Simulation summary

We ran ωB97M-V//r2SCAN+rVV10 on the ligand transfer F* + SiCl4 → Cl* + SiFCl3, which hands Cl to a top Al atom (originally bonded to 2 O and 2 F; already with 1 Cl in place of as many F) on fluorinated α-Al₂O₃(0001) with 10.2 F/nm² (lateral cell area of 1.37 nm²) (remark: r2SCAN+rVV10 missed its lab check on barriers; a lower path may exist; the starting surface has a lower form) and found that its intrinsic activation energy (relative to the adsorbed reactant) is 1.70 eV, its ΔE_TS (relative to the separated reactants) is 1.30 eV and its activation energy of the reverse reaction, measured from the adsorbed products is 0.99 eV. We ran DFT-r2SCAN on Cd diffusion by exchange with a vacancy in hexagonal niobium nitride in No. 187 (Nb sublattice, paired with V_Nb, rich limits at the elemental references or the onset of spontaneous vacancy formation, other compounds not considered) (remark: this method missed its lab check; diffusion in real samples may be far faster) and found that its Q with thermal equilibrium vacancies (Nb-rich limit) is 6.18 eV and its Q with thermal equilibrium vacancies (N-rich limit) is 3.52 eV. When V_Ga near the interface of Si₃N₄ on the polar faces of Al₀.₂₅Ga₀.₇₅N (3.9 Å into the Al₀.₂₅Ga₀.₇₅N from interface 2 (N-face (0001̄) Al₀.₂₅Ga₀.₇₅N against Si₃N₄), site bonded to 4 N) is calculated with DFT-HSE06 (remark: one site in one model), the total spin magnetic moment (q = -1) is 2 Bohr magnetons, the d_min(N–N) across the vacancy, q = -1 is 3.44 angstrom and the Hirshfeld spin on the main spin-bearing atom, N, q = -1 is 0.74 Bohr magnetons. When gaseous FeCpEt(CO)2⁺ (doublet, cation of: dicarbonyl(cyclopentadienyl)(ethyl)iron) is calculated with ωB97X-D3(BJ), the Hirshfeld atomic charge of Fe is 0.16 e, the Cp ligand charge (Hirshfeld) is 0.41 e, the net Hirshfeld charge on the Et ligand is 0.08 e, the lowest net charge of one carbonyl ligand from Hirshfeld population analysis is 0.15 e, the highest net charge on an individual carbonyl ligand from Hirshfeld population analysis is 0.19 e and the unpaired spin population on iron from Hirshfeld analysis is 0.96. We ran r2SCAN with half a core hole on an O atom (neighbours Ga at 1.83 Å (which has 5 O), In at 2.12 Å (6 O), In at 2.13 Å (5 O)) in amorphous InGaZnO4 of low density (5.53 g/cm³) (defect-free, quenched sample 6, 1 eV broadening, energy scale calibrated to ZnO's measured peak) (remark: not checked against measurements; a learned potential made the glass) and found that its oxygen K-edge photoabsorption cross section at peak 1 of 3 is 1.14 Mb, its O K-edge XAS peak cross-section (peak 2 of 3) is 0.94 Mb and its O K-edge XAS peak height (absolute cross section, 3rd of 3 peaks) is 0.75 Mb. We ran BEEF-vdW on rev-vdW-DF2 geometries on an ordered monolayer of the amine C18H39N (R-NH2 → RNH2*, R = octadecyl) on bare Ir(111) (4.49 molecules per nm², 2 per cell) (remark: not checked against measurements) and found that its substrate workfunction (WF) before SAM deposition is 5.72 eV. When the reaction Ru(chd)(CO)3* → Ru(cyclo[CH2CHCHCHCHCH])(CO)3* + H* on Ru(10-15) precovered with 1.2 chd per nm² (1.69 nm² cell, chd: 1,3-cyclohexadiene) is calculated with harmonic transition-state theory on optB88-vdW//rev-vdW-DF2 (remark: the same calculation in rev-vdW-DF2 missed its lab check on clean surfaces' barriers; an adsorbed state may be short-lived; no saddle, as the path falls straight to the products; may be too fast, as any rise to the separated fragments isn't counted), the base-10 logarithm of the forward reaction rate constant in s⁻¹ at 200 °C is 11.0, the base-10 logarithm of the forward reaction rate constant in s⁻¹ at 300 °C is 11.4 and the base-10 logarithm of the forward reaction rate constant in s⁻¹ at 400 °C is 11.6. When Ta substituting for Cu at the coincidence interface of Al-terminated θ-CuAl2(001) with O-terminated α-quartz SiO2(0001) (substituting for Cu 1.9 Å from the interface plane, one solute atom per 1.08 nm², matched at 3:5 surface cells, rotated by 15°, SiO2 strained by 3.5% and -0.4%) is calculated with DFT-r2SCAN (remark: not checked against measurements; an idealized interface, with no sites tried inside the SiO2; the partner has distorted), the solute segregation energy, referenced to a substitutional site in bulk CuAl₂ (negative values favour segregation) is -1.13 eV. We ran DFT-HSE06 on near-interfacial V_O in an amorphous La₂O₃/HfO₂ bilayer, both layers amorphous (interface 1, depth 4.9 Å into a-La₂O₃, 4 lanthanum neighbors) (remark: one site in one model; shallow levels aren't counted; the defect moves or rebonds away from this site; a lower structure may be missing) and found that its stable charge state at the VBM of amorphous La₂O₃ is 2 e and its equilibrium charge state at E_F = E_C in a-La₂O₃ is -2 e. We ran PBEsol on HSE06 geometries on a substitutional Ga impurity at the P site in ZB indium phosphide (charge 0, spin 1, about C3v symmetry, nucleus: Ga with 4 In at 2.54 to 2.69 Å, part of the defect and with the most spin) (remark: the ground state is unsure; the isotropic part lacks core polarization) and found that its isotropic hf interaction constant a of ⁶⁹Ga is -21.5 MHz and its ⁶⁹Ga anisotropic hyperfine parameter b (A∥ = a + 2b) is -36.3 MHz. We ran DFT-r2SCAN on an O vacancy with added 2 F near the interface of SiO2 on Si0.75Ge0.25(110) strained to Si (distance from interface 1 into the amorphous SiO₂: 0.3 Å) (remark: one site in one model; not checked against measurements) and found that its binding energy (positive if bound) relative to 2 separate atoms of interstitial F 5.9 Å into the amorphous SiO2 (Fermi level at the VBM of Si0.75Ge0.25) is 3.99 eV, its binding energy (positive if bound) relative to 2 separate atoms of interstitial F 5.9 Å into the amorphous SiO2 (Fermi level at mid-gap of Si0.75Ge0.25) is 3.44 eV and its binding energy (positive if bound) relative to 2 separate atoms of interstitial F 5.9 Å into the amorphous SiO2 (Fermi level at the CBM of Si0.75Ge0.25) is 2.89 eV. We ran DFT-r2SCAN on an O atom (bonded to 1 In and 2 Ga; 3.92 Å from the defect) at an O vacancy with one H 3.6 Å away (charge -1; as H on metal; the missing O was bonded to 2 In and 1 Zn; the metals nearest to the vacant site are In at 1.6 Å, In at 2.1 Å, In at 2.2 Å, Zn at 2.6 Å and Zn at 3.1 Å) in amorphous In-Ga-Zn-O (In:Ga:Zn = 3:1:1) (remark: such values missed their lab check; a learned potential made the glass; it may ionize in a larger cell; metals trap two of the electrons, and in HSE06 such forms are almost never as stable as charge +1) and found that its ¹⁷O quadrupolar coupling constant C_Q is 3.28 MHz and its η (EFG) is 0.37. We ran HISS on a substitutional Os impurity at the Al site in wurtzite aluminum nitride (total magnetic moment 0 μB for q = +1 and 1 μB for q = 0) (remark: such values missed their lab check) and found that its lattice relaxation energy in charge state +1, starting from the relaxed structure of charge state 0 is 0.86 eV, its S (q = +1, from the q = 0 geometry) is 14, its effective harmonic phonon energy of the q = +1 potential energy curve in the +1/0 configuration coordinate diagram is 52 meV, its lattice relaxation energy in charge state 0, starting from the relaxed structure of charge state +1 is 0.84 eV, its S (q = 0, from the q = +1 geometry) is 14 and its effective harmonic phonon energy of the q = 0 potential energy curve in the +1/0 configuration coordinate diagram is 50 meV. We ran DFT-HSE06 on V_O in amorphous Sn-Zn-O (Sn:Zn = 1:1 at. ratio) (O site with 1 Sn + 3 Zn neighbours, averaged over 3 sites) (remark: a learned potential made the glass; not checked against measurements; the RPA puts such levels lower in energy; some of its traps are shallow in r2SCAN, and may ionise in a larger cell) and found that its (0/+2) level's depth below the conduction band minimum is 0.07 eV, its energy of the conduction band minimum relative to the (+2/0) transition level, after any downhill hop at each charge is -0.17 eV and its depth of the +2/0 charge-transition level below the conduction-band minimum, same site for both charge states is 0.14 eV. We ran rev-vdW-DF2 on the elementary step O₃* → O₂* + O* on CH₂CHCH₂-covered Rh(211) with 2.8 preadsorbed CH₂CHCH₂ per nm² (simulation cell of 1.07 nm² in the surface plane) (remark: this method missed its lab check on clean surfaces' barriers; an adsorbed state may be short-lived; it may split as it lands; the layer rearranges into a higher form than its reference, and a lower one may exist; no saddle, as the path falls straight to the products; the top lies below the separated reactants or products) and found that its activation energy along the proposed path, from the adsorbed reactant is -0.05 eV. We ran optB86b-vdW on r2SCAN geometries on Ni diffusion by exchange with a vacancy in hexagonal molybdenum monocarbide in No. 187 (substituting for Mo, as a complex with a vacant Mo site) (remark: not checked against measurements; activation energies built on it missed their lab check) and found that its migration energy in the (001) plane is 2.85 eV, its E_m (3D), upper bound is 3.38 eV and its highest transition-state energy among the impurity hops, referenced to the ground-state impurity–vacancy complex is 1.99 eV.